Calculated properties

In4AsP3 [P-43m], interstitial Mn, an ordered alloy by r²SCAN+rVV10 → nearest-neighbor Mn-P distance (charge state +2) 2.49 Å